Calculations on MnNbO₃ (R3c, #161) with PBE+U yield a heat of formation of -2.50 eV atom⁻¹.
Calculations on Hf2TiC3 (P-3m1) with PET-OMAD-S (machine-learned potential) yield a heat of formation of -0.95 eV atom⁻¹.
With PET-OMat-S (machine-learned potential), we obtain for Mg₂BiVN₄ (I-4m2, #119) a lowest ω_opt(Γ) (< 0 if imaginary) of -375.9 1/cm.
With LDA, we obtain for Si₂CGe (P-4m2, #115) an elastic stiffness constant C44 of 94.05 GPa, a modulus of rigidity (Hill average) of 62.05 GPa, an E_VRH of 160.7 GPa, a ν_VRH of 0.295 and an empirical-model Hv of 9.369 GPa.
Calculations on Ga-I (-3.6% equibiaxial strain in (001)) with PBEsol yield a lowest ω_opt(Γ) (< 0 if imaginary) of 84.55 1/cm.
With LDA, we obtain for HgZn₃S₂Se₂ (P3m1, #156) an average volume per atom of 21.7 Å³/atom.
Calculations on YNbMo4 (F-43m) with PBE yield a density of electronic states g(E) within roughly 0.2 eV on either side of the Fermi level of 0.549 states/eV per atom.
With PBEsol, we obtain for In3GaP3As (R3m) an average volume per atom of 24.7 Å³/atom.
With PBEsol, we obtain for RuCo2Si6 (Immm) a unit cell dimension a of 3.779 Å, a b-axis lattice constant of 5.587 Å, a lattice constant c of 11.28 Å, a mass per unit volume of 5.400 g/cm^3, a nearest-neighbor distance averaged over all atoms of 2.319 Å and a shortest Ru–neighbor distance in the first coordination shell of 2.426 Å.
Calculations on BaZnO2 (P3m1) (at 0.5 GPa) with PBE yield an elastic stiffness constant C11 of -227.8 GPa, an elastic stiffness constant C12 of 339.1 GPa, an elastic stiffness constant C13 of 51.01 GPa, an elastic stiffness constant C33 of 141.3 GPa and an elastic stiffness constant C44 of -26.09 GPa.
With GFN1-xTB (tight binding), we obtain for wurtzite InN (P63mc) (-2.25% biaxial strain in the (10-10) plane) a ΔE vs. the undeformed cell of 7.103 meV per atom and an average in-plane stress (σxx + σyy)/2 (tensile > 0) of -2.943 GPa.
Calculations on IrCu₂NiAl₄ (Pmm2, #25) with PBEsol yield a mass per unit volume of 7.886 g/cm^3, a nearest-neighbor distance averaged over all atoms of 2.519 Å, a unit cell dimension a of 2.947 Å, a b-axis lattice constant of 4.161 Å, a lattice constant c of 8.342 Å and a mean bond length between the Cu site and its 8 nearest neighbours of 2.563 Å.